Calculated properties

BaAgInSe3 [P21/m], electrons; r2SCAN+SOC (remark: The undoped crystal's own electrons and holes change the coefficient by 10 μV/K or more up to 10¹⁸ per cm³ at 900 K, and the second set's often at heavier doping and lower temperature too. Those values hang on the gap, and on giving electrons and holes the same relaxation time. r2SCAN usually makes a gap too narrow. HSE06 gives these bands a gap of 1.30 eV); thermopower at 900 K for a doping level of 1e+18 cm⁻³: -504 μV K⁻¹; thermopower at 900 K for a doping level of 1e+19 cm⁻³: -339 μV K⁻¹; thermopower at 900 K for a doping level of 1e+20 cm⁻³: -197 μV K⁻¹; thermopower at 900 K for a doping level of 1e+21 cm⁻³: -100 μV K⁻¹
CdAs2O6 [P-31m], at 300 K; r2SCAN; v$_{median}$ of heat carriers along the axis of smallest κ: 2.2 km s⁻¹; median lifetime of heat-carrying phonons along the direction of lowest thermal conductivity: 12 ps
ZrTi$_{2}$O$_{6}$ [P1]; r2SCAN (remark: signs depend on the cell's orientation); Pockels tensor component r$_{13}$: -0.76 pm/V; Pockels tensor component r$_{61}$: -0.44 pm/V; Pockels tensor component r$_{12}$: -0.43 pm/V; Pockels tensor component r$_{51}$: -0.42 pm/V; Pockels tensor component r$_{23}$: 0.34 pm/V; Pockels tensor component r$_{52}$: 0.29 pm/V
Gd$_{3}$Y$_{13}$O$_{24}$ [C2]; r2SCAN and HSE06; maximum thickness-shear-mode (TSM) coupling coefficient k²: 0.0 %; highest e$_{31}$,f under substrate clamping: 0.01 C m⁻²; maximum harvesting FOM (e$_{31}$,f)²/(ε_0ε_r): 0 GPa
CdIn$_{2}$GeN$_{4}$ [I$\bar{4}$2m], free holes; HSE06+SOC; thermopower at 300 K for a doping level of 1e+18 cm⁻³: 581 μV K⁻¹; thermopower at 300 K for a doping level of 1e+19 cm⁻³: 390 μV K⁻¹; thermopower at 300 K for a doping level of 1e+20 cm⁻³: 239 μV K⁻¹; thermopower at 300 K for a doping level of 1e+21 cm⁻³: 130 μV K⁻¹
AgIrCl2F4 [C2/m]; r2SCAN; single-axis rms displacement u$_{rms}$ (Ag, 0 K): 0.051 Å; single-axis rms displacement u$_{rms}$ (Ir, 0 K): 0.036 Å; single-axis rms displacement u$_{rms}$ (Cl, 0 K): 0.058 Å; single-axis rms displacement u$_{rms}$ (F, 0 K): 0.072 Å
TmCrO$_{4}$ [I4$_{1}$22]; r2SCAN+U and HSE06 (remark: signs depend on the cell's orientation); piezo coefficient d14: 2.4 pC/N
ZnMoO4 [P2/c], holes; r2SCAN+SOC; thermopower at 900 K for a doping level of 1e+18 cm⁻³: 849 μV K⁻¹; thermopower at 900 K for a doping level of 1e+19 cm⁻³: 650 μV K⁻¹; thermopower at 900 K for a doping level of 1e+20 cm⁻³: 452 μV K⁻¹; thermopower at 900 K for a doping level of 1e+21 cm⁻³: 254 μV K⁻¹
GaSiPS [P3m1]; r2SCAN+rVV10 and r2SCAN; C$_{11}$: 152 GPa; C$_{12}$: 33.0 GPa; C$_{13}$: 11.5 GPa; C$_{33}$: 28.1 GPa; C$_{44}$: 8.3 GPa; C$_{14}$: -4.8 GPa
Ba$_{3}$SmInS$_{6}$ [R$\bar{3}$c]; r2SCAN+rVV10; In–S nearest-neighbor distance: 2.64 Å; Sm–S nearest-neighbor distance: 2.81 Å; Ba–S nearest-neighbor distance: 3.16 Å
BaTe2 [I4/mcm]; r2SCAN; isotropic average of the electronic dielectric tensor: 7.50; mean static relative permittivity ε$_{s}$: 11.0; average polar optical phonon (POP) energy: 15 meV; mean phonon energy: 11 meV
BaSr$_{2}$As$_{2}$ [P$\bar{3}$m1], free holes; r2SCAN+SOC; thermopower at 600 K for a doping level of 1e+18 cm⁻³: 787 μV K⁻¹; thermopower at 600 K for a doping level of 1e+19 cm⁻³: 588 μV K⁻¹; thermopower at 600 K for a doping level of 1e+20 cm⁻³: 390 μV K⁻¹; thermopower at 600 K for a doping level of 1e+21 cm⁻³: 190 μV K⁻¹
YCuHfS4 [Imma]; r2SCAN+SOC (remark: The undoped crystal's own electrons and holes change the coefficient by 10 μV/K or more up to 10¹⁹ per cm³ at 600 K and up to 10²⁰ at 900 K, and the second set's often at heavier doping and lower temperature too. Those values, of which some even have their sign reversed, hang on the gap, and on giving electrons and holes the same relaxation time. r2SCAN usually makes a gap too narrow. HSE06 gives these bands a gap of 0.99 eV); intrinsic a-axis conductivity per unit relaxation time (σ$_{a}$/τ) at T = 300 K: 0.0082 ×10¹⁸ per Ω m s; intrinsic a-axis conductivity per unit relaxation time (σ$_{a}$/τ) at T = 600 K: 0.28 ×10¹⁸ per Ω m s; intrinsic a-axis conductivity per unit relaxation time (σ$_{a}$/τ) at T = 900 K: 1.2 ×10¹⁸ per Ω m s; relaxation-time-normalized electrical conductivity of the undoped crystal parallel to the b axis at 300 K: 0.0046 ×10¹⁸ per Ω m s; relaxation-time-normalized electrical conductivity of the undoped crystal parallel to the b axis at 600 K: 0.19 ×10¹⁸ per Ω m s; relaxation-time-normalized electrical conductivity of the undoped crystal parallel to the b axis at 900 K: 0.91 ×10¹⁸ per Ω m s
Al2GeTe [I-42d], holes; r2SCAN+SOC; thermopower at 300 K for a doping level of 1e+18 cm⁻³: 424 μV K⁻¹; thermopower at 300 K for a doping level of 1e+19 cm⁻³: 250 μV K⁻¹; thermopower at 300 K for a doping level of 1e+20 cm⁻³: 127 μV K⁻¹; thermopower at 300 K for a doping level of 1e+21 cm⁻³: 48 μV K⁻¹
AgZn$_{2}$AlO$_{4}$ [I$\bar{4}$2m]; r2SCAN; rms displacement of O along c at 298 K: 0.097 Å; rms displacement of O perpendicular to c at 298 K: 0.088 Å
Cu$_{2}$MnTiS$_{4}$ [I$\bar{4}$2m]; r2SCAN and HSE06; C$_{11}$: 97.9 GPa; C$_{12}$: 71.2 GPa; C$_{13}$: 68.1 GPa; C$_{33}$: 97.8 GPa; C$_{44}$: 24.6 GPa; C$_{66}$: 30.7 GPa